Calculated properties

CsRb2IrCl6 [Pmmn, no. 59] by r2SCAN+rVV10 -> V_zz(Ir) 0.73 ×10²¹ V/m², electric field gradient asymmetry η at the iridium nucleus 0.03, Ir NQCC (absolute value) 14.4 MHz, maximum iridium nuclear quadrupole resonance (NQR) frequency 7.19 MHz
ScIr3Ge7 [R-3c, no. 167] by r2SCAN meta-GGA -> V_zz(Ir) 6.77 ×10²¹ V/m², electric field gradient asymmetry η at the iridium nucleus 0.53, Ir NQCC (absolute value) 134 MHz, maximum iridium nuclear quadrupole resonance (NQR) frequency 69.8 MHz
LaIr2Si2 [I4/mmm, no. 139] by r2SCAN meta-GGA -> V_zz(Ir) -7.27 ×10²¹ V/m², electric field gradient asymmetry η at the iridium nucleus 0.00
Ba8IrPtAu2 [P2/m, no. 10] by r2SCAN meta-GGA -> V_zz(Au) 8.41 ×10²¹ V/m², electric field gradient asymmetry η at the gold nucleus 0.55, Au NQCC (absolute value) 111 MHz, maximum gold nuclear quadrupole resonance (NQR) frequency 58.4 MHz
BaRhAuBi2 [P2_1/m, no. 11] by r2SCAN+rVV10 -> V_zz(Au) -4.98 ×10²¹ V/m², electric field gradient asymmetry η at the gold nucleus 0.16, Au NQCC (absolute value) 65.9 MHz, maximum gold nuclear quadrupole resonance (NQR) frequency 33.1 MHz
Zr2Ir3Al [P6_3/mmc, no. 194] by r2SCAN meta-GGA -> V_zz(Ir) -23.7 ×10²¹ V/m², electric field gradient asymmetry η at the iridium nucleus 0.56
HfAuB [Cmcm, no. 63] by r2SCAN meta-GGA -> V_zz(Hf) -5.48 ×10²¹ V/m², electric field gradient asymmetry η at the hafnium nucleus 0.11, Hf NQCC (absolute value) 446 MHz, maximum hafnium nuclear quadrupole resonance (NQR) frequency 95.5 MHz, V_zz(Au) -9.72 ×10²¹ V/m², electric field gradient asymmetry η at the gold nucleus 0.39
PtCuAgAu [P4mm, no. 99] by r2SCAN meta-GGA -> V_zz(Au) 6.81 ×10²¹ V/m², electric field gradient asymmetry η at the gold nucleus 0.00, Au NQCC (absolute value) 90.1 MHz, maximum gold nuclear quadrupole resonance (NQR) frequency 45.1 MHz
HgSnSe [Cmme, no. 67] by r2SCAN+rVV10 -> V_zz(Hg) 17.2 ×10²¹ V/m², electric field gradient asymmetry η at the mercury nucleus 0.44, Hg NQCC (absolute value) 161 MHz, maximum mercury nuclear quadrupole resonance (NQR) frequency 83.2 MHz
Sm7Rh3 [P6_3mc, no. 186] by r2SCAN meta-GGA -> V_zz(Rh) 8.54 ×10²¹ V/m², electric field gradient asymmetry η at the rhodium nucleus 0.19
CsAu2AsS4 [I222, no. 23] by r2SCAN+rVV10 -> V_zz(Au) -48.7 ×10²¹ V/m², electric field gradient asymmetry η at the gold nucleus 0.25
AgSnIrS3 [Cmcm, no. 63] by r2SCAN meta-GGA -> V_zz(Ir) -13.0 ×10²¹ V/m², electric field gradient asymmetry η at the iridium nucleus 0.95
Ti5AuIn4 [P4/mmm, no. 123] by r2SCAN meta-GGA -> V_zz(Au) -20.0 ×10²¹ V/m², electric field gradient asymmetry η at the gold nucleus 0.00, Au NQCC (absolute value) 265 MHz, maximum gold nuclear quadrupole resonance (NQR) frequency 132 MHz
Sr3LaCd4 [P4/mmm, no. 123] by r2SCAN meta-GGA -> V_zz(La) 4.13 ×10²¹ V/m², electric field gradient asymmetry η at the lanthanum nucleus 0.00, La NQCC (absolute value) 20.6 MHz, maximum lanthanum nuclear quadrupole resonance (NQR) frequency 4.41 MHz
LaPtInGa2 [P4/nmm, no. 129] by r2SCAN meta-GGA -> V_zz(Pt) -0.15 ×10²¹ V/m², electric field gradient asymmetry η at the platinum nucleus 0.00
Hg2(CN2)Cl2 [P2_1/c, no. 14] by r2SCAN meta-GGA -> V_zz(C) -4.22 ×10²¹ V/m², electric field gradient asymmetry η at the carbon nucleus 0.20